Relaxed structures from a DFT study of Ca on Al's site in Al7BN8 (Cm)

They can include metastable forms and reference structures, such as a clean host or a free molecule. Learned potentials proposed many of the starting structures, and made any amorphous part.

A periodic cell (Al41B6CaN48, atomic moments summing to 0.7 μB), relaxed in r2SCAN with forces of up to 0.32 eV/Å left:
96
Lattice="9.7657 0 0.0055 4.8829 -9.1373 0.0027 -0.0177 0 -10.5579" pbc="T T T"
Al 4.991 -0.014 -10.552
N 12.89 -6.085 -10.54
Al 4.871 -3.037 -10.546
N 8.014 -3.037 -10.532
Al 9.889 -3.047 -10.525
N 3.134 -0.013 -10.546
N 5.547 -7.642 -9.854
Al 7.368 -7.635 -9.685
N 10.322 -7.589 -9.654
Al 12.181 -7.573 -9.736
Al 2.49 -4.599 -9.646
N 10.376 -4.6 -9.638
N 5.479 -4.539 -9.635
Al 7.361 -4.529 -9.648
Al 2.487 -1.487 -9.642
N 5.503 -1.539 -9.637
Al 7.381 -1.545 -9.65
N 10.372 -1.493 -9.631
Al 9.778 -7.624 -7.864
Al 9.816 -4.56 -7.875
Al 4.953 -1.509 -7.87
Ca 4.906 -7.662 -7.8
N 7.872 -7.711 -7.814
N 12.438 -7.421 -7.791
N 3.028 -4.701 -7.8
Al 4.964 -4.536 -7.843
N 7.923 -4.41 -7.812
N 7.935 -1.611 -7.81
Al 9.855 -1.588 -7.841
N 3.066 -1.436 -7.804
N 10.374 -9.128 -6.987
Al 7.387 -6.053 -6.965
N 10.542 -6.077 -6.999
B 12.161 -6.03 -6.983
Al 2.5 -3.059 -6.977
B 7.329 -3.055 -6.992
N 10.43 -3.103 -6.985
N 5.721 -2.994 -7.015
N 5.604 -5.883 -6.866
N 0.941 -0.266 -6.867
B 2.444 -0.13 -6.927
Al 7.309 -0.059 -6.946
N 12.743 -6.082 -5.394
N 7.87 -3.048 -5.404
N 3.012 -0.022 -5.355
Al 9.77 -3.072 -5.273
N 3.145 -3.049 -5.255
Al 5.025 -3.038 -5.257
Al 4.885 -0.003 -5.25
N 8.037 0.001 -5.271
N 8.039 -6.093 -5.237
Al 9.897 -6.098 -5.224
Al 4.893 -6.041 -5.234
Al 0.158 -0.053 -5.21
N 5.498 -7.59 -4.37
Al 7.383 -7.586 -4.367
Al 12.28 -7.642 -4.365
Al 7.378 -4.601 -4.361
Al 2.506 -4.532 -4.356
N 5.521 -1.496 -4.353
Al 7.396 -1.498 -4.36
N 10.403 -7.645 -4.349
N 5.504 -4.552 -4.314
N 10.397 -4.553 -4.343
Al 2.502 -1.575 -4.344
N 10.385 -1.602 -4.32
Al 4.979 -7.625 -2.581
Al 9.845 -7.603 -2.577
Al 9.851 -4.58 -2.571
Al 4.962 -4.53 -2.563
Al 4.971 -1.534 -2.578
Al 9.844 -1.542 -2.567
N 12.822 -7.738 -2.523
N 7.93 -7.49 -2.522
N 7.94 -4.68 -2.523
N 3.049 -4.435 -2.513
N 3.057 -1.659 -2.511
N 7.929 -1.399 -2.521
N 5.718 -6.064 -1.774
N 0.671 -0.027 -1.764
N 10.601 -9.133 -1.739
B 7.342 -6.072 -1.728
N 10.441 -6.095 -1.717
Al 12.28 -6.084 -1.715
N 10.601 -3.056 -1.715
B 2.466 -3.045 -1.709
N 5.556 -3.03 -1.695
Al 7.393 -3.044 -1.698
Al 2.506 -0.004 -1.71
B 7.343 0 -1.732
N 12.75 -9.133 -0.128
N 7.876 -6.063 -0.141
N 2.991 -3.046 -0.11
Al 5.033 -6.082 -0.018
Al 9.755 -6.076 -0.015
Al 0.016 -0.004 -0.049

A periodic cell (Al41B6CaN48, charge +2, atomic moments summing to 0.7 μB), relaxed in r2SCAN with forces of up to 0.23 eV/Å left:
96
Lattice="9.7657 0 0.0055 4.8829 -9.1373 0.0027 -0.0177 0 -10.5579" pbc="T T T"
Al 4.775 -6.081 -10.521
Al 4.827 -3.082 -10.527
N 7.983 -3.068 -10.541
Al 9.853 -3.019 -10.5
N 3.134 -0.004 -10.495
Al 12.165 -7.64 -9.988
N 10.266 -7.573 -9.737
Al 8.177 -7.52 -9.734
Al 7.304 -1.622 -9.652
Al 2.429 -4.56 -9.602
N 5.433 -4.615 -9.609
Al 7.339 -4.567 -9.648
N 10.341 -4.551 -9.597
N 5.446 -1.591 -9.61
Al 2.475 -1.47 -9.587
N 10.349 -1.451 -9.578
N 4.488 -7.731 -9.518
N 13.271 -7.948 -8.49
N 8.138 -7.21 -7.972
Ca 5.915 -7.843 -7.936
Al 9.775 -4.553 -7.853
Al 9.948 -7.493 -7.836
Al 4.98 -4.576 -7.799
N 7.902 -4.298 -7.805
N 7.913 -1.673 -7.828
Al 9.799 -1.651 -7.811
Al 4.999 -1.477 -7.826
N 3.034 -4.695 -7.731
N 3.086 -1.438 -7.705
N 10.527 -9.04 -7.052
Al 7.505 -0.037 -7.074
N 10.69 -6.005 -6.96
N 10.429 -3.131 -6.96
N 5.697 -2.998 -6.998
B 7.327 -3.021 -7.008
N 5.632 -5.957 -6.883
Al 7.446 -5.858 -6.921
Al 2.49 -3.063 -6.923
B 12.127 -5.647 -6.737
N 0.965 -0.467 -6.714
B 2.39 -0.582 -6.615
N 12.745 -6.013 -5.395
N 7.864 -3.032 -5.405
Al 9.828 -9.135 -5.3
N 12.909 -9.096 -5.316
Al 4.91 -6.069 -5.261
N 3.044 -0.082 -5.331
N 8.049 -6.071 -5.207
Al 9.896 -6.069 -5.201
Al 5.017 -3.05 -5.239
N 3.13 -3.026 -5.212
Al 9.759 -3.041 -5.243
Al 0.109 -0.041 -5.146
Al 7.379 -7.585 -4.367
N 10.383 -7.636 -4.38
Al 12.252 -7.623 -4.389
N 5.503 -1.495 -4.37
Al 7.372 -1.486 -4.409
N 5.498 -7.593 -4.342
N 5.48 -4.581 -4.295
Al 7.354 -4.58 -4.346
Al 2.496 -4.477 -4.292
N 10.394 -4.523 -4.331
Al 2.475 -1.589 -4.247
N 10.363 -1.579 -4.244
N 12.792 -7.706 -2.563
Al 4.936 -7.615 -2.561
Al 9.805 -7.61 -2.615
Al 9.796 -4.541 -2.589
Al 4.923 -1.564 -2.601
N 7.885 -1.412 -2.569
N 7.894 -7.498 -2.513
N 7.887 -4.684 -2.525
Al 4.954 -4.557 -2.53
N 3.04 -4.386 -2.491
Al 9.803 -1.52 -2.516
N 3.012 -1.646 -2.441
N 10.407 -6.077 -1.814
Al 12.23 -6.042 -1.806
B 7.257 -0.119 -1.794
N 5.649 -0.02 -1.813
Al 7.346 -9.117 -1.653
B 7.344 -6.08 -1.71
Al 7.354 -3.051 -1.709
B 2.434 -3.026 -1.672
N 5.519 -3.038 -1.675
N 10.565 -3.044 -1.679
N 5.497 -9.121 -1.643
N 5.665 -6.116 -1.646
N 7.685 -0.142 -0.277
N 7.924 -6.035 -0.21
Al 9.869 -5.943 -0.107
N 12.701 -5.995 -0.048
N 2.954 -3.023 -0.05
Al 5.063 -0.108 -0.049
Al 9.563 -0.115 -0.029

A periodic cell (Al41B6CaN48, charge -1), relaxed in r2SCAN with forces of up to 0.34 eV/Å left:
96
Lattice="9.7657 0 0.0055 4.8829 -9.1373 0.0027 -0.0177 0 -10.5579" pbc="T T T"
Al 5.004 -6.132 -10.532
N 12.902 -6.099 -10.541
Al 9.753 -6.039 -10.533
Al 4.87 -3.103 -10.535
N 8.02 -3.043 -10.543
Al 9.887 -3.011 -10.529
N 2.995 -0.003 -10.527
Al 9.695 -0.002 -10.456
N 7.861 -0.004 -10.213
Al 2.486 -4.599 -9.659
Al 7.368 -4.545 -9.657
Al 7.375 -7.656 -9.635
N 5.497 -7.626 -9.598
N 5.497 -4.613 -9.647
N 10.381 -4.529 -9.645
Al 2.492 -1.487 -9.638
N 10.379 -1.515 -9.596
Al 12.267 -7.517 -9.505
N 10.433 -7.311 -9.473
N 5.551 -1.83 -9.476
Al 7.384 -1.626 -9.506
Al 4.964 -4.588 -7.871
Al 9.848 -4.554 -7.869
N 7.911 -7.745 -7.77
Al 4.956 -7.591 -7.835
Al 9.83 -7.582 -7.814
N 3.045 -4.675 -7.812
N 7.929 -4.468 -7.81
Al 4.95 -1.558 -7.817
Al 9.839 -1.549 -7.833
N 3.031 -1.399 -7.773
N 12.816 -7.422 -7.689
N 7.933 -1.723 -7.691
N 5.545 -6.084 -6.972
Al 7.378 -6.093 -6.981
B 12.228 -6.076 -6.962
N 10.595 -6.04 -6.968
Al 2.494 -3.05 -6.983
N 5.711 -3.1 -6.97
B 7.344 -3.068 -6.965
N 10.427 -3.057 -6.97
N 0.811 -0.001 -7.008
B 2.451 -0.004 -7
N 5.544 -0.001 -7.02
Al 7.385 -0.003 -7.014
N 12.759 -6.051 -5.379
N 7.876 -3.092 -5.381
N 2.978 -0.004 -5.398
Al 4.884 -6.092 -5.266
Al 9.866 -6.043 -5.268
Al 4.983 -3.099 -5.269
Al 9.766 -3.05 -5.263
Al 0.112 -0.001 -5.266
Al 4.875 -0.001 -5.312
N 8 -0.003 -5.273
N 7.997 -6.084 -5.245
N 3.114 -3.058 -5.248
Al 12.235 -7.612 -4.46
Al 7.352 -1.531 -4.46
N 5.496 -7.6 -4.361
Al 7.37 -7.591 -4.379
N 10.36 -7.598 -4.445
Al 2.486 -1.552 -4.381
N 5.477 -1.542 -4.448
N 10.378 -1.54 -4.36
N 5.488 -4.607 -4.326
Al 7.365 -4.609 -4.342
Al 2.482 -4.534 -4.344
N 10.371 -4.534 -4.324
Al 9.803 -7.564 -2.679
Al 4.923 -1.578 -2.681
N 12.811 -7.749 -2.625
Al 4.962 -7.637 -2.586
Al 4.947 -4.566 -2.557
Al 9.83 -4.575 -2.555
Al 9.847 -1.504 -2.584
N 7.931 -1.397 -2.627
N 7.903 -7.501 -2.535
N 7.913 -4.683 -2.506
N 3.03 -4.461 -2.509
N 3.021 -1.645 -2.537
B 7.25 -0.004 -2.314
N 5.814 -0.001 -2.223
N 5.702 -6.101 -1.737
B 7.336 -6.085 -1.699
N 10.416 -6.115 -1.72
Al 12.259 -6.131 -1.694
B 2.453 -3.055 -1.704
N 5.534 -3.027 -1.721
Al 7.376 -3.014 -1.696
N 10.584 -3.038 -1.734
N 0.593 -0.002 -1.68
Al 2.455 -0.004 -1.673
N 7.873 -6.088 -0.136
N 2.99 -3.055 -0.139
Ca 5.292 -0.002 -0.075

A periodic cell (Al41B6CaN48, charge +1, atomic moments summing to 1.4 μB), relaxed in r2SCAN with forces of up to 0.16 eV/Å left:
96
Lattice="9.7657 0 0.0055 4.8829 -9.1373 0.0027 -0.0177 0 -10.5579" pbc="T T T"
N 8.027 -3.051 -10.551
Al 5.016 -6.116 -10.549
N 12.912 -6.09 -10.549
Al 9.897 -3.024 -10.546
N 3.066 -0.003 -10.508
Al 9.688 -0.001 -10.473
N 7.821 -0.001 -10.211
Al 2.483 -4.602 -9.658
Al 7.367 -4.541 -9.654
Al 7.352 -7.662 -9.635
N 5.474 -7.623 -9.601
N 5.492 -4.572 -9.645
N 10.374 -4.569 -9.645
Al 2.468 -1.48 -9.638
N 10.354 -1.517 -9.599
Al 12.371 -7.495 -9.489
Al 7.482 -1.644 -9.494
N 10.463 -7.251 -9.438
N 5.573 -1.886 -9.444
Al 4.949 -4.593 -7.866
Al 9.833 -4.55 -7.864
N 7.901 -7.739 -7.779
Al 4.975 -7.593 -7.816
Al 9.785 -7.593 -7.754
N 3.039 -4.687 -7.814
N 7.924 -4.456 -7.811
Al 4.902 -1.549 -7.757
Al 9.856 -1.549 -7.816
N 3.018 -1.404 -7.781
N 12.832 -7.428 -7.683
N 7.946 -1.714 -7.688
N 5.545 -6.076 -6.975
Al 7.373 -6.08 -6.977
N 10.599 -6.055 -6.997
B 12.241 -6.071 -6.963
Al 2.488 -3.062 -6.98
N 5.716 -3.087 -7
B 7.356 -3.073 -6.966
N 10.427 -3.065 -6.973
N 0.817 -0.002 -7.004
B 2.441 -0.005 -6.986
N 5.543 -0.002 -7.035
Al 7.392 -0.002 -7.005
N 12.751 -6.051 -5.388
N 7.868 -3.092 -5.391
N 2.979 -0.004 -5.406
Al 4.88 -6.091 -5.267
N 8.002 -6.09 -5.251
Al 9.867 -6.05 -5.263
N 3.119 -3.054 -5.254
Al 4.983 -3.092 -5.266
Al 9.763 -3.051 -5.265
Al 0.109 -0.002 -5.259
Al 4.875 -0.003 -5.301
N 7.998 -0.003 -5.274
Al 12.24 -7.613 -4.456
Al 7.357 -1.53 -4.459
N 5.49 -7.598 -4.365
Al 7.363 -7.591 -4.38
N 10.364 -7.607 -4.443
Al 2.485 -4.53 -4.352
Al 2.479 -1.553 -4.382
N 5.481 -1.535 -4.446
N 10.372 -1.544 -4.362
N 5.491 -4.603 -4.342
Al 7.367 -4.614 -4.35
N 10.374 -4.539 -4.339
Al 9.797 -7.574 -2.68
Al 4.913 -1.569 -2.682
N 12.805 -7.764 -2.614
Al 4.964 -7.644 -2.59
Al 4.948 -4.564 -2.577
Al 9.831 -4.579 -2.575
Al 9.848 -1.498 -2.587
N 7.922 -1.38 -2.617
N 7.899 -7.499 -2.531
N 7.914 -4.686 -2.51
N 3.031 -4.459 -2.512
N 3.016 -1.646 -2.535
B 7.245 -0.004 -2.306
N 5.8 -0.002 -2.158
N 5.697 -6.097 -1.747
B 7.326 -6.091 -1.723
N 10.416 -6.125 -1.724
Al 12.261 -6.128 -1.707
B 2.442 -3.052 -1.724
N 5.533 -3.018 -1.727
Al 7.378 -3.016 -1.71
N 10.579 -3.044 -1.744
N 0.605 -0.002 -1.669
Al 2.474 -0.004 -1.665
N 7.848 -6.095 -0.129
N 2.965 -3.048 -0.133
Ca 10.253 -9.134 -0.015
Al 9.717 -6.006 -0.037
Al 4.834 -3.134 -0.039

A periodic cell (Al41B6CaN48, charge +3), relaxed in r2SCAN with forces of up to 0.14 eV/Å left:
96
Lattice="9.7657 0 0.0055 4.8829 -9.1373 0.0027 -0.0177 0 -10.5579" pbc="T T T"
Al 5.053 -9.059 -10.489
N 7.802 -9.129 -10.534
Al 4.982 -6.051 -10.491
N 12.884 -6.054 -10.511
Al 9.759 -5.921 -10.451
Al 9.913 -2.984 -10.505
Al 7.642 -1.491 -9.673
Al 7.361 -7.642 -9.576
N 5.507 -7.543 -9.56
Al 12.255 -7.519 -9.566
N 10.408 -7.433 -9.602
Al 2.517 -4.569 -9.614
Al 7.362 -4.521 -9.609
N 10.413 -4.473 -9.591
N 5.489 -4.448 -9.626
Al 2.483 -1.483 -9.636
N 10.345 -1.476 -9.569
Al 9.825 -7.621 -7.896
Al 4.946 -7.575 -7.814
N 3.045 -4.721 -7.772
Al 4.947 -4.573 -7.845
Al 9.832 -4.523 -7.843
N 7.913 -4.446 -7.772
N 7.889 -1.64 -7.798
N 3.049 -1.476 -7.831
Al 9.848 -1.518 -7.795
N 7.908 -7.75 -7.733
N 12.804 -7.481 -7.739
Al 4.84 -1.489 -7.546
N 10.593 -6.072 -7.065
N 5.693 -9.112 -6.967
N 5.55 -6.069 -6.956
B 12.216 -6.108 -7.007
Al 2.482 -3.093 -6.97
B 7.339 -3.054 -6.996
N 5.703 -3.025 -7.021
N 10.403 -9.095 -6.943
Al 12.246 -9.122 -6.95
B 7.29 -9.039 -6.927
Al 7.389 -6.093 -6.93
N 10.414 -3.039 -6.945
Al 9.982 -6.076 -5.371
N 7.838 -3.08 -5.415
N 2.947 -0.013 -5.388
Al 4.808 -6.12 -5.284
N 12.684 -6.127 -5.345
Al 9.727 -9.076 -5.194
N 8.062 -6.16 -5.163
N 3.138 -3.07 -5.246
Al 5.009 -3.091 -5.235
Al 9.735 -3.062 -5.249
Al 0.058 -0.029 -5.23
N 7.957 -0.021 -5.208
Al 7.229 -7.654 -4.384
N 5.49 -4.651 -4.378
Al 2.486 -4.562 -4.359
Al 7.361 -4.63 -4.383
Al 2.482 -1.583 -4.378
N 5.481 -1.493 -4.359
Al 7.363 -1.546 -4.372
Al 12.186 -7.689 -4.276
N 5.386 -7.61 -4.326
N 10.312 -7.57 -4.286
N 10.352 -4.575 -4.31
N 10.373 -1.569 -4.342
Al 9.244 -6.632 -3.079
N 8.018 -4.873 -2.557
Al 4.901 -4.721 -2.631
Al 4.96 -1.783 -2.643
N 7.969 -1.658 -2.584
Al 9.827 -1.541 -2.578
Al 4.902 -7.67 -2.534
N 7.798 -7.56 -2.5
N 3 -4.503 -2.518
Al 9.983 -4.427 -2.497
N 3.084 -1.68 -2.516
N 12.708 -7.857 -2.384
N 5.576 -3.28 -1.833
N 5.673 -6.155 -1.69
N 10.353 -6.062 -1.683
Al 7.419 -3.234 -1.737
B 2.495 -3.031 -1.679
N 10.665 -2.968 -1.672
Al 2.389 -0.097 -1.708
N 0.592 -0.04 -1.727
B 7.254 -6.167 -1.642
Al 12.209 -6.121 -1.647
B 12.446 -9.078 -1.424
N 6.182 -0.838 -1.27
Ca 9.675 -8.306 -0.913
Al 4.894 -3.096 -0.159
N 7.868 -6.097 -0.093
N 3.032 -3.02 -0.123
N 5.967 -1.394 -0.115
N 12.965 -9.03 -0.019
N 8.054 -3.072 0

A periodic cell (Al41B6CaN48, atomic moments summing to 0.7 μB), relaxed in r2SCAN with forces of up to 0.31 eV/Å left:
96
Lattice="9.7657 0 0.0055 4.8829 -9.1373 0.0027 -0.0177 0 -10.5579" pbc="T T T"
N 8.016 -3.057 -10.55
Al 5.005 -6.129 -10.545
N 12.902 -6.093 -10.548
Al 9.887 -3.018 -10.543
N 3.032 -0.011 -10.522
Al 9.684 -0.003 -10.468
N 7.836 -0.007 -10.213
Al 2.477 -4.6 -9.663
Al 7.367 -4.556 -9.66
Al 7.359 -7.664 -9.642
N 5.483 -7.628 -9.606
N 5.493 -4.603 -9.646
N 10.372 -4.544 -9.648
Al 2.466 -1.486 -9.645
N 10.358 -1.518 -9.603
Al 12.305 -7.505 -9.502
N 10.445 -7.277 -9.47
N 5.567 -1.896 -9.453
Al 7.443 -1.643 -9.504
Al 4.951 -4.602 -7.87
Al 9.836 -4.55 -7.87
N 7.903 -7.746 -7.782
Al 4.958 -7.597 -7.835
Al 9.806 -7.588 -7.797
N 3.037 -4.681 -7.818
N 7.921 -4.467 -7.814
Al 4.917 -1.553 -7.782
Al 9.841 -1.549 -7.83
N 3.02 -1.404 -7.785
N 12.816 -7.424 -7.692
N 7.931 -1.724 -7.692
N 5.542 -6.088 -6.976
Al 7.372 -6.093 -6.982
B 12.231 -6.073 -6.965
N 10.593 -6.048 -6.988
Al 2.486 -3.058 -6.984
N 5.711 -3.097 -6.995
B 7.349 -3.079 -6.968
N 10.422 -3.059 -6.976
N 0.81 -0.004 -7.012
B 2.442 -0.005 -6.998
N 5.541 -0.002 -7.032
Al 7.386 -0.003 -7.015
N 12.75 -6.053 -5.386
N 7.867 -3.095 -5.389
N 2.975 -0.005 -5.408
Al 4.877 -6.095 -5.27
N 7.996 -6.091 -5.251
Al 9.863 -6.05 -5.271
N 3.115 -3.056 -5.255
Al 4.98 -3.095 -5.272
Al 9.76 -3.05 -5.268
Al 0.107 -0.003 -5.268
Al 4.872 -0.003 -5.31
N 7.995 -0.004 -5.278
Al 12.233 -7.615 -4.46
Al 7.351 -1.531 -4.463
N 5.489 -7.602 -4.365
Al 7.363 -7.595 -4.382
N 10.357 -7.605 -4.444
Al 2.479 -4.533 -4.353
Al 2.479 -1.552 -4.385
N 5.476 -1.539 -4.448
N 10.371 -1.542 -4.364
N 5.486 -4.606 -4.34
Al 7.363 -4.615 -4.349
N 10.368 -4.537 -4.339
Al 9.798 -7.573 -2.676
Al 4.914 -1.569 -2.681
N 12.802 -7.756 -2.621
Al 4.958 -7.641 -2.591
Al 4.943 -4.568 -2.573
Al 9.826 -4.576 -2.573
Al 9.843 -1.502 -2.589
N 7.921 -1.391 -2.624
N 7.897 -7.5 -2.535
N 7.909 -4.689 -2.511
N 3.027 -4.458 -2.515
N 3.014 -1.647 -2.539
B 7.241 -0.005 -2.305
N 5.799 -0.002 -2.17
N 5.694 -6.1 -1.746
B 7.328 -6.095 -1.718
N 10.411 -6.114 -1.73
Al 12.255 -6.129 -1.704
B 2.444 -3.056 -1.719
N 5.529 -3.025 -1.729
Al 7.373 -3.02 -1.709
N 10.578 -3.041 -1.743
N 0.595 -0.003 -1.677
Al 2.461 -0.006 -1.671
N 7.861 -6.099 -0.139
N 2.976 -3.051 -0.14
Al 9.746 -6.023 -0.011
Al 4.856 -3.14 -0.018
Ca 5.337 -0.013 0

A periodic cell (Al41B6CaN48, charge +2, atomic moments summing to 0.7 μB), relaxed in r2SCAN with forces of up to 0.30 eV/Å left:
96
Lattice="9.7657 0 0.0055 4.8829 -9.1373 0.0027 -0.0177 0 -10.5579" pbc="T T T"
N 8.022 -3.056 -10.551
Al 9.895 -3.026 -10.549
N 3.013 0 -10.512
Al 9.717 -0.005 -10.478
N 7.826 -0.002 -10.188
Al 2.493 -4.599 -9.658
Al 7.365 -4.549 -9.655
N 5.475 -7.629 -9.602
Al 7.354 -7.641 -9.626
N 5.496 -4.593 -9.643
N 10.383 -4.566 -9.645
Al 2.478 -1.498 -9.631
N 10.359 -1.519 -9.604
Al 12.358 -7.471 -9.477
N 5.536 -1.83 -9.465
Al 7.409 -1.679 -9.506
N 10.456 -7.236 -9.43
Al 4.954 -4.595 -7.869
Al 9.833 -4.546 -7.868
N 7.903 -7.744 -7.779
Al 4.982 -7.597 -7.814
N 3.041 -4.689 -7.813
N 7.924 -4.457 -7.813
Al 4.917 -1.559 -7.786
Al 9.861 -1.545 -7.825
N 3.02 -1.407 -7.781
Al 9.787 -7.6 -7.742
N 12.836 -7.434 -7.678
N 7.939 -1.712 -7.696
N 5.55 -6.081 -6.975
Al 7.377 -6.079 -6.973
N 10.604 -6.058 -7.001
B 12.245 -6.062 -6.963
Al 2.492 -3.064 -6.974
N 5.717 -3.103 -6.98
B 7.344 -3.093 -6.967
N 10.425 -3.062 -6.978
N 0.823 -0.007 -7.004
B 2.445 -0.008 -6.984
N 5.545 -0.013 -7.029
Al 7.393 -0.001 -6.993
N 12.755 -6.05 -5.394
N 7.876 -3.09 -5.402
N 2.982 -0.005 -5.41
Al 4.885 -6.086 -5.267
N 8.014 -6.09 -5.252
Al 9.875 -6.048 -5.262
N 3.125 -3.053 -5.25
Al 4.986 -3.091 -5.257
Al 9.772 -3.048 -5.267
Al 0.116 -0.004 -5.258
Al 4.878 -0.01 -5.297
N 8.006 -0.004 -5.27
Al 12.253 -7.61 -4.458
Al 7.37 -1.533 -4.457
N 5.5 -7.597 -4.37
Al 7.37 -7.591 -4.384
N 10.376 -7.613 -4.444
Al 2.487 -1.553 -4.381
N 5.495 -1.533 -4.432
N 10.381 -1.544 -4.361
N 5.5 -4.604 -4.335
Al 7.373 -4.617 -4.348
Al 2.492 -4.53 -4.348
N 10.382 -4.537 -4.343
Al 9.803 -7.561 -2.685
Al 4.919 -1.584 -2.672
N 12.819 -7.763 -2.615
Al 4.974 -7.635 -2.599
Al 4.955 -4.561 -2.568
Al 9.839 -4.577 -2.579
Al 9.855 -1.509 -2.59
N 7.933 -1.384 -2.614
N 7.907 -7.502 -2.532
N 7.923 -4.694 -2.511
N 3.038 -4.457 -2.509
N 3.023 -1.647 -2.528
B 7.269 -0.005 -2.323
N 10.701 -9.134 -2.166
N 5.706 -6.101 -1.75
B 7.331 -6.095 -1.728
N 10.422 -6.122 -1.725
Al 12.266 -6.125 -1.714
B 2.449 -3.056 -1.722
N 5.541 -3.022 -1.714
Al 7.383 -3.026 -1.715
N 10.588 -3.046 -1.742
N 0.605 -0.002 -1.677
Al 2.47 -0.006 -1.69
N 7.856 -6.101 -0.132
N 2.973 -3.05 -0.131
Ca 10.206 -9.107 -0.03
Al 5.04 -6.113 0.001
N 12.934 -6.098 0.004
Al 9.723 -5.993 -0.042
Al 4.858 -3.115 -0.008

A periodic cell (Al41B6CaN48, charge +2, atomic moments summing to 2.1 μB), relaxed in r2SCAN with forces of up to 0.13 eV/Å left:
96
Lattice="9.7657 0 0.0055 4.8829 -9.1373 0.0027 -0.0177 0 -10.5579" pbc="T T T"
Ca 10.146 -9.134 -10.535
Al 0.014 0 -10.487
N 3.021 -0.003 -10.511
N 7.871 -0.002 -10.12
Al 2.482 -4.588 -9.661
Al 7.364 -4.555 -9.657
N 5.469 -7.618 -9.6
Al 7.351 -7.65 -9.631
N 5.49 -4.572 -9.647
N 10.374 -4.568 -9.645
Al 2.467 -1.492 -9.632
N 10.348 -1.523 -9.596
Al 12.355 -7.427 -9.465
Al 7.468 -1.715 -9.472
N 10.461 -7.24 -9.434
N 5.572 -1.897 -9.439
Al 4.946 -4.595 -7.868
Al 9.83 -4.548 -7.865
N 7.897 -7.739 -7.782
Al 4.985 -7.597 -7.811
N 3.037 -4.695 -7.819
N 7.921 -4.448 -7.815
Al 9.863 -1.545 -7.808
N 3.014 -1.404 -7.784
Al 9.775 -7.593 -7.744
N 12.84 -7.439 -7.679
N 7.953 -1.702 -7.686
Al 4.891 -1.546 -7.749
N 5.544 -6.075 -6.98
Al 7.37 -6.076 -6.978
N 10.597 -6.059 -7.002
B 12.237 -6.067 -6.962
Al 2.487 -3.067 -6.981
N 5.715 -3.081 -7.007
B 7.351 -3.08 -6.966
N 10.426 -3.066 -6.978
N 0.819 -0.002 -7.002
B 2.439 -0.004 -6.981
N 5.542 -0.002 -7.034
Al 7.389 -0.003 -6.989
N 12.751 -6.054 -5.396
N 7.867 -3.091 -5.401
N 2.98 -0.004 -5.41
Al 4.883 -6.09 -5.272
N 8.008 -6.092 -5.257
Al 9.869 -6.053 -5.259
N 3.125 -3.051 -5.261
Al 4.985 -3.089 -5.263
Al 9.765 -3.051 -5.27
Al 0.112 -0.003 -5.257
Al 4.872 -0.002 -5.294
N 7.999 -0.003 -5.267
Al 12.243 -7.612 -4.455
Al 7.36 -1.533 -4.459
N 5.492 -7.596 -4.369
Al 7.364 -7.591 -4.384
N 10.369 -7.611 -4.435
Al 7.368 -4.618 -4.356
Al 2.486 -4.526 -4.358
Al 2.481 -1.554 -4.387
N 5.485 -1.53 -4.439
N 10.374 -1.546 -4.366
N 5.494 -4.603 -4.348
N 10.377 -4.538 -4.345
Al 9.799 -7.57 -2.674
Al 4.915 -1.572 -2.677
N 12.811 -7.764 -2.605
Al 4.971 -7.639 -2.599
Al 4.948 -4.564 -2.586
Al 9.832 -4.578 -2.584
Al 9.853 -1.503 -2.596
N 7.928 -1.38 -2.608
N 7.902 -7.498 -2.533
N 7.915 -4.689 -2.515
N 3.032 -4.458 -2.517
N 3.017 -1.646 -2.535
B 7.251 -0.005 -2.335
N 5.812 -0.002 -2.119
N 5.698 -6.096 -1.752
B 7.324 -6.092 -1.735
N 10.414 -6.119 -1.724
Al 12.257 -6.119 -1.715
B 2.441 -3.052 -1.736
N 5.531 -3.021 -1.727
Al 7.373 -3.027 -1.719
N 10.58 -3.043 -1.749
N 0.605 -0.002 -1.68
Al 2.472 -0.004 -1.685
N 7.846 -6.099 -0.134
N 2.961 -3.045 -0.138
Al 5.035 -6.111 0
N 12.929 -6.08 0
Al 9.712 -5.997 -0.043
Al 4.829 -3.144 -0.046
N 8.044 -3.064 -0.003
Al 9.916 -3.03 0.003
